Computed values

According to r²SCAN+rVV10, Cs2LiYBr6 (CLYB) (Fm-3m) has a highest NQR line (Br) of 37.4 MHz.